{"formula": "amorphous In-Zn oxide (In:Zn = 1:2)", "case": "O atom (bonded to 3 In and 1 Zn; 3.25 Å from the defect) at an O vacancy (charge 0; the missing O was bonded to 3 In and 1 Zn; nearest metals In at 1.2 Å, Zn at 2.1 Å, In at 2.3 Å, In at 3.1 Å and In at 3.2 Å)", "xc": "DFT-r2SCAN", "remark": "not checked against measurements; a learned potential made the glass; the structure isn't a minimum in HSE06; with the core hole its sign may differ", "O 1s XPS binding energy shift (initial-state approximation) referenced to the mean of all O sites in the defect-free film [eV]": 0.34, "ΔE_B(O 1s, initial state) with respect to the same site in the defect-free cell [eV]": 0.17}
{"formula": "amorphous InGaZnO4", "case": "O atom (bonded to 1 Ga and 2 Zn; to 1 Ga and 3 Zn without the defect; 3.01 Å from the defect) at interstitial H (charge +1; as a hydroxyl; nearest metals Ga at 2.3 Å, Zn at 2.4 Å, Zn at 2.6 Å, In at 2.8 Å and In at 2.8 Å)", "xc": "DFT-r2SCAN", "remark": "not checked against measurements; a learned potential made the glass; includes a lasting rearrangement of the glass; without the cell's charged background, about 0.2 eV higher per unit of positive charge; with the core hole its sign may differ", "O 1s XPS binding energy shift (initial-state approximation) referenced to the mean of all O sites in the defect-free film [eV]": -0.57, "ΔE_B(O 1s, initial state) with respect to the same site in the defect-free cell [eV]": -0.75}
{"formula": "amorphous In-Ga-Zn oxide (In:Ga:Zn = 1:1:2)", "case": "O atom (bonded to 1 Ga and 2 Zn; 2.52 Å from the defect) at interstitial H (charge -1; as H on metal; nearest metals Zn at 1.7 Å, Ga at 1.7 Å, Zn at 2.9 Å, Zn at 3.0 Å and In at 3.3 Å)", "xc": "DFT-r2SCAN", "remark": "not checked against measurements; a learned potential made the glass; usually not the lowest form at this charge; includes a lasting rearrangement of the glass; without the cell's charged background, about 0.2 eV higher per unit of positive charge; with the core hole its sign may differ", "O 1s XPS binding energy shift (initial-state approximation) referenced to the mean of all O sites in the defect-free film [eV]": -0.36, "ΔE_B(O 1s, initial state) with respect to the same site in the defect-free cell [eV]": -0.12}
{"formula": "amorphous gallium zinc oxide with an atomic Ga:Zn ratio of 5:1", "case": "O atom (bonded to 3 Ga; 3.39 Å from the defect) (the lower in shift of 2 such) at an O vacancy (charge +2; the missing O was bonded to 2 Ga and 1 Zn; nearest metals Ga at 2.0 Å, Zn at 2.4 Å, Ga at 2.9 Å, Ga at 3.0 Å and Ga at 3.1 Å)", "xc": "DFT-r2SCAN", "remark": "not checked against measurements; a learned potential made the glass; includes a lasting rearrangement of the glass; without the cell's charged background, about 0.2 eV higher per unit of positive charge; with the core hole its sign may differ", "O 1s XPS binding energy shift (initial-state approximation) referenced to the mean of all O sites in the defect-free film [eV]": 0.40, "ΔE_B(O 1s, initial state) with respect to the same site in the defect-free cell [eV]": -0.03}
{"formula": "amorphous oxide with a metal composition of In:Ga:Zn = 1:1:4", "case": "O atom (bonded to 2 In and 2 Zn; 1.88 Å from the defect) at interstitial H (charge +1; as a hydroxyl; nearest metals Zn at 2.4 Å, Ga at 2.5 Å, Zn at 2.7 Å, Zn at 2.7 Å and Zn at 2.7 Å)", "xc": "DFT-r2SCAN", "remark": "not checked against measurements; a learned potential made the glass; includes a lasting rearrangement of the glass; without the cell's charged background, about 0.2 eV higher per unit of positive charge; with the core hole its sign may differ", "O 1s XPS binding energy shift (initial-state approximation) referenced to the mean of all O sites in the defect-free film [eV]": 0.22, "ΔE_B(O 1s, initial state) with respect to the same site in the defect-free cell [eV]": 0.27}
{"formula": "amorphous indium gallium oxide with an atomic In:Ga ratio of 1:1", "case": "O atom (bonded to 2 In and 2 Ga; 3.72 Å from the defect) at interstitial H (charge +1; as a hydroxyl; nearest metals Ga at 2.4 Å, In at 2.6 Å, Ga at 2.9 Å, In at 3.0 Å and In at 3.2 Å)", "xc": "DFT-r2SCAN", "remark": "not checked against measurements; a learned potential made the glass; without the cell's charged background, about 0.2 eV higher per unit of positive charge; with the core hole its sign may differ", "O 1s XPS binding energy shift (initial-state approximation) referenced to the mean of all O sites in the defect-free film [eV]": 1.13, "ΔE_B(O 1s, initial state) with respect to the same site in the defect-free cell [eV]": 0.14}
{"formula": "amorphous In-Ga-Zn oxide (In:Ga:Zn = 5:1:6)", "case": "O atom (bonded to 2 In and 2 Zn; 2.45 Å from the defect) at an O vacancy holding one H (charge -1; as H on metal; the missing O was bonded to 2 In and 2 Zn; nearest metals Zn at 2.0 Å, Zn at 2.1 Å, In at 2.1 Å, In at 2.3 Å and In at 3.7 Å)", "xc": "DFT-r2SCAN", "remark": "not checked against measurements; a learned potential made the glass; metals trap two of the electrons, and in HSE06 such forms are almost never as stable as charge +1; includes a lasting rearrangement of the glass; without the cell's charged background, about 0.2 eV higher per unit of positive charge; with the core hole its sign may differ", "O 1s XPS binding energy shift (initial-state approximation) referenced to the mean of all O sites in the defect-free film [eV]": 0.01, "ΔE_B(O 1s, initial state) with respect to the same site in the defect-free cell [eV]": 0.14}
{"formula": "amorphous In-Ga-Zn oxide (In:Ga:Zn = 4:2:3)", "case": "O atom (neighbours Ga at 1.88 Å (which has 4 O), Zn at 1.97 Å (4 O), Zn at 2.08 Å (4 O), In at 2.18 Å (6 O)), defect-free, quenched sample 5", "xc": "DFT-r2SCAN", "remark": "not checked against measurements; a learned potential made the glass", "O 1s XPS binding energy shift (initial-state approximation) referenced to the mean of all O sites in the defect-free film [eV]": 0.28}
{"formula": "amorphous In-Ga-Zn oxide (In:Ga:Zn = 2:1:1)", "case": "O atom (bonded to 2 In and 2 Zn; 3.64 Å from the defect) at an O vacancy holding one H (charge +1; as H on metal; the missing O was bonded to 4 In; nearest metals In at 2.0 Å, In at 2.3 Å, In at 2.5 Å, In at 2.7 Å and In at 3.6 Å)", "xc": "DFT-r2SCAN", "remark": "not checked against measurements; a learned potential made the glass; without the cell's charged background, about 0.2 eV higher per unit of positive charge; with the core hole its sign may differ", "O 1s XPS binding energy shift (initial-state approximation) referenced to the mean of all O sites in the defect-free film [eV]": 0.26, "ΔE_B(O 1s, initial state) with respect to the same site in the defect-free cell [eV]": 0.06}
{"formula": "amorphous oxide with a metal composition of In:Ga:Zn = 1:2:1", "case": "O atom (bonded to 1 In, 2 Ga and 1 Zn; 3.57 Å from the defect) at an O vacancy (charge +2; the missing O was bonded to 3 Ga; nearest metals Ga at 2.0 Å, Ga at 2.1 Å, Ga at 2.2 Å, Zn at 2.7 Å and Zn at 3.1 Å)", "xc": "DFT-r2SCAN", "remark": "not checked against measurements; a learned potential made the glass; without the cell's charged background, about 0.2 eV higher per unit of positive charge; with the core hole its sign may differ", "O 1s XPS binding energy shift (initial-state approximation) referenced to the mean of all O sites in the defect-free film [eV]": -0.09, "ΔE_B(O 1s, initial state) with respect to the same site in the defect-free cell [eV]": -0.21}
{"formula": "amorphous gallium zinc oxide with an atomic Ga:Zn ratio of 1:1", "case": "O atom (neighbours Ga at 1.93 Å (which has 4 O), Ga at 1.97 Å (5 O), Zn at 2.04 Å (5 O), Zn at 2.04 Å (4 O); 2.94 Å from the defect) at an O vacancy holding one H (charge +1; as H on metal; the missing O was bonded to 2 Ga and 2 Zn; nearest metals Zn at 1.8 Å, Zn at 2.0 Å, Ga at 2.5 Å, Zn at 3.0 Å and Ga at 3.0 Å)", "xc": "DFT-r2SCAN", "remark": "not checked against measurements; a learned potential made the glass; without the cell's charged background, about 0.2 eV higher per unit of positive charge; with the core hole its sign may differ", "O 1s XPS binding energy shift (initial-state approximation) referenced to the mean of all O sites in the defect-free film [eV]": 0.40, "ΔE_B(O 1s, initial state) with respect to the same site in the defect-free cell [eV]": 0.26}
{"formula": "amorphous In-Ga-Zn oxide (In:Ga:Zn = 3:1:1)", "case": "O atom (bonded to 3 In and 1 Zn; 3.04 Å from the defect) at an O vacancy (charge 0; the missing O was bonded to 2 In and 1 Zn; nearest metals In at 1.3 Å, In at 2.2 Å, Zn at 2.8 Å, Ga at 3.2 Å and In at 3.5 Å)", "xc": "DFT-r2SCAN", "remark": "not checked against measurements; a learned potential made the glass; includes a lasting rearrangement of the glass; with the core hole its sign may differ", "O 1s XPS binding energy shift (initial-state approximation) referenced to the mean of all O sites in the defect-free film [eV]": 0.15, "ΔE_B(O 1s, initial state) with respect to the same site in the defect-free cell [eV]": -0.22}
{"formula": "amorphous oxide with a metal composition of In:Ga:Zn = 3:1:2", "case": "O atom (bonded to 2 In and 1 Zn; to 2 In and 2 Zn without the defect; 3.08 Å from the defect) at an O vacancy (charge +2; the missing O was bonded to 2 In and 1 Ga; nearest metals In at 2.2 Å, In at 2.5 Å, Ga at 3.0 Å, Ga at 3.1 Å and In at 3.3 Å)", "xc": "DFT-r2SCAN", "remark": "not checked against measurements; a learned potential made the glass; includes a lasting rearrangement of the glass; without the cell's charged background, about 0.2 eV higher per unit of positive charge; with the core hole its sign may differ", "O 1s XPS binding energy shift (initial-state approximation) referenced to the mean of all O sites in the defect-free film [eV]": -0.15, "ΔE_B(O 1s, initial state) with respect to the same site in the defect-free cell [eV]": 0.07}
{"formula": "a-In₂O₃", "case": "O atom (bonded to 4 In; to 3 In without the defect; 2.95 Å from the defect) at an O vacancy holding one H (charge +1; as H on metal; the missing O was bonded to 3 In; nearest metals In at 2.2 Å, In at 2.2 Å, In at 2.3 Å, In at 3.8 Å and In at 3.8 Å)", "xc": "DFT-r2SCAN", "remark": "not checked against measurements; a learned potential made the glass; without the cell's charged background, about 0.2 eV higher per unit of positive charge; with the core hole its sign may differ", "O 1s XPS binding energy shift (initial-state approximation) referenced to the mean of all O sites in the defect-free film [eV]": 0.17, "ΔE_B(O 1s, initial state) with respect to the same site in the defect-free cell [eV]": 0.23}
{"formula": "amorphous oxide with a metal composition of In:Ga:Zn = 5:1:3", "case": "O atom (bonded to 2 In and 2 Zn; 3.68 Å from the defect) at an O vacancy (charge 0; the missing O was bonded to 1 Ga and 2 Zn; nearest metals Ga at 1.6 Å, Zn at 1.7 Å, Zn at 1.8 Å, In at 3.0 Å and Ga at 3.4 Å)", "xc": "DFT-r2SCAN", "remark": "not checked against measurements; a learned potential made the glass; with the core hole its sign may differ", "O 1s XPS binding energy shift (initial-state approximation) referenced to the mean of all O sites in the defect-free film [eV]": 0.26, "ΔE_B(O 1s, initial state) with respect to the same site in the defect-free cell [eV]": -0.01}
{"formula": "amorphous indium zinc oxide with an atomic In:Zn ratio of 1:3", "case": "O atom (bonded to 1 In and 3 Zn; 3.94 Å from the defect) at an O vacancy (charge 0; the missing O was bonded to 1 In and 3 Zn; nearest metals Zn at 1.7 Å, Zn at 1.9 Å, In at 2.2 Å, Zn at 2.4 Å and Zn at 3.1 Å)", "xc": "DFT-r2SCAN", "remark": "not checked against measurements; a learned potential made the glass; it may ionize in a larger cell; with the core hole its sign may differ", "O 1s XPS binding energy shift (initial-state approximation) referenced to the mean of all O sites in the defect-free film [eV]": 0.09, "ΔE_B(O 1s, initial state) with respect to the same site in the defect-free cell [eV]": -0.06}
{"formula": "amorphous In-Ga-Zn oxide (In:Ga:Zn = 2:2:1)", "case": "O atom (neighbours Ga at 1.82 Å (which has 4 O), Zn at 2.04 Å (5 O), In at 2.20 Å (6 O)), defect-free, quenched sample 1", "xc": "DFT-r2SCAN", "remark": "not checked against measurements; a learned potential made the glass", "O 1s XPS binding energy shift (initial-state approximation) referenced to the mean of all O sites in the defect-free film [eV]": 0.28}
{"formula": "amorphous In-Ga-Zn oxide (In:Ga:Zn = 1:4:1)", "case": "O atom (bonded to 1 In and 2 Ga; 2.86 Å from the defect) at an O vacancy holding two H (charge +2; as one H on metal and a hydroxyl; the missing O was bonded to 1 In and 2 Ga; nearest metals Ga at 1.6 Å, Ga at 2.0 Å, In at 2.6 Å, Ga at 3.2 Å and Ga at 3.3 Å)", "xc": "DFT-r2SCAN", "remark": "not checked against measurements; a learned potential made the glass; without the cell's charged background, about 0.2 eV higher per unit of positive charge; with the core hole its sign may differ", "O 1s XPS binding energy shift (initial-state approximation) referenced to the mean of all O sites in the defect-free film [eV]": -0.23, "ΔE_B(O 1s, initial state) with respect to the same site in the defect-free cell [eV]": 0.05}
{"formula": "amorphous oxide with a metal composition of In:Ga:Zn = 3:2:1", "case": "O atom (bonded to 1 In, 2 Ga and 1 Zn; to 1 In and 2 Ga without the defect; 3.03 Å from the defect) at an O vacancy holding two H (charge +2; as one H on metal and a hydroxyl; the missing O was bonded to 2 In and 1 Zn; nearest metals In at 1.9 Å, Zn at 2.3 Å, In at 2.6 Å, Ga at 2.9 Å and Ga at 3.3 Å)", "xc": "DFT-r2SCAN", "remark": "not checked against measurements; a learned potential made the glass; without the cell's charged background, about 0.2 eV higher per unit of positive charge; with the core hole its sign may differ", "O 1s XPS binding energy shift (initial-state approximation) referenced to the mean of all O sites in the defect-free film [eV]": 0.55, "ΔE_B(O 1s, initial state) with respect to the same site in the defect-free cell [eV]": 0.10}
{"formula": "amorphous In-Ga oxide (In:Ga = 1:5)", "case": "O atom (bonded to 1 In and 2 Ga; 3.26 Å from the defect) at an O vacancy (charge 0; the missing O was bonded to 1 In and 2 Ga; nearest metals In at 1.5 Å, Ga at 1.8 Å, Ga at 2.5 Å, Ga at 3.4 Å and Ga at 3.7 Å)", "xc": "DFT-r2SCAN", "remark": "not checked against measurements; a learned potential made the glass; with the core hole its sign may differ", "O 1s XPS binding energy shift (initial-state approximation) referenced to the mean of all O sites in the defect-free film [eV]": -0.17, "ΔE_B(O 1s, initial state) with respect to the same site in the defect-free cell [eV]": -0.20}
{"formula": "amorphous oxide with a metal composition of In:Ga:Zn = 2:1:2", "case": "O atom (neighbours Ga at 1.92 Å (which has 5 O), Ga at 2.05 Å (5 O), In at 2.40 Å (7 O), In at 2.44 Å (6 O)), defect-free, quenched sample 1", "xc": "DFT-r2SCAN", "remark": "not checked against measurements; a learned potential made the glass", "O 1s XPS binding energy shift (initial-state approximation) referenced to the mean of all O sites in the defect-free film [eV]": -0.25}
{"formula": "amorphous indium gallium oxide with an atomic In:Ga ratio of 1:2", "case": "O atom (bonded to 1 In and 3 Ga; 3.50 Å from the defect) at interstitial H (charge +1; as a hydroxyl; nearest metals Ga at 2.5 Å, Ga at 2.6 Å, In at 2.7 Å, Ga at 2.7 Å and In at 2.9 Å)", "xc": "DFT-r2SCAN", "remark": "not checked against measurements; a learned potential made the glass; includes a lasting rearrangement of the glass; without the cell's charged background, about 0.2 eV higher per unit of positive charge; with the core hole its sign may differ", "O 1s XPS binding energy shift (initial-state approximation) referenced to the mean of all O sites in the defect-free film [eV]": -0.02, "ΔE_B(O 1s, initial state) with respect to the same site in the defect-free cell [eV]": 0.06}
{"formula": "amorphous oxide with a metal composition of In:Ga:Zn = 4:1:1", "case": "O atom (bonded to 4 In; 2.45 Å from the defect) at an O vacancy (charge +2; the missing O was bonded to 3 In and 1 Ga; nearest metals In at 2.2 Å, In at 2.3 Å, In at 2.4 Å, Ga at 2.4 Å and In at 3.1 Å)", "xc": "DFT-r2SCAN", "remark": "not checked against measurements; a learned potential made the glass; without the cell's charged background, about 0.2 eV higher per unit of positive charge; with the core hole its sign may differ", "O 1s XPS binding energy shift (initial-state approximation) referenced to the mean of all O sites in the defect-free film [eV]": 0.23, "ΔE_B(O 1s, initial state) with respect to the same site in the defect-free cell [eV]": 0.51}
{"formula": "a-Ga₂O₃", "case": "O atom (neighbours Ga at 1.90 Å (which has 4 O), Ga at 1.91 Å (4 O), Ga at 1.96 Å (5 O); 2.48 Å from the defect) at an O vacancy (charge +2; the missing O was bonded to 3 Ga; nearest metals Ga at 2.3 Å, Ga at 2.4 Å, Ga at 2.7 Å, Ga at 3.0 Å and Ga at 3.3 Å)", "xc": "DFT-r2SCAN", "remark": "not checked against measurements; a learned potential made the glass; without the cell's charged background, about 0.2 eV higher per unit of positive charge; with the core hole its sign may differ", "O 1s XPS binding energy shift (initial-state approximation) referenced to the mean of all O sites in the defect-free film [eV]": 0.64, "ΔE_B(O 1s, initial state) with respect to the same site in the defect-free cell [eV]": 0.94}
{"formula": "amorphous oxide with a metal composition of In:Ga:Zn = 1:3:6", "case": "O atom (bonded to 3 Zn; 2.76 Å from the defect) at an O vacancy holding two H (charge +2; as one H on metal and a hydroxyl; the missing O was bonded to 1 In, 1 Ga and 1 Zn; nearest metals Ga at 2.1 Å, Zn at 2.5 Å, In at 2.7 Å, Zn at 3.3 Å and Ga at 3.5 Å)", "xc": "DFT-r2SCAN", "remark": "not checked against measurements; a learned potential made the glass; without the cell's charged background, about 0.2 eV higher per unit of positive charge; with the core hole its sign may differ", "O 1s XPS binding energy shift (initial-state approximation) referenced to the mean of all O sites in the defect-free film [eV]": -0.06, "ΔE_B(O 1s, initial state) with respect to the same site in the defect-free cell [eV]": 0.63}
{"formula": "amorphous oxide with a metal composition of In:Ga:Zn = 10:1:1", "case": "O atom (bonded to 2 In, 1 Ga and 1 Zn; 3.00 Å from the defect) at interstitial H (charge -1; as H on metal; nearest metals Zn at 1.8 Å, In at 2.0 Å, In at 2.1 Å, Zn at 3.2 Å and In at 3.3 Å)", "xc": "DFT-r2SCAN", "remark": "not checked against measurements; a learned potential made the glass; usually not the lowest form at this charge; without the cell's charged background, about 0.2 eV higher per unit of positive charge; with the core hole its sign may differ", "O 1s XPS binding energy shift (initial-state approximation) referenced to the mean of all O sites in the defect-free film [eV]": -0.05, "ΔE_B(O 1s, initial state) with respect to the same site in the defect-free cell [eV]": 0.09}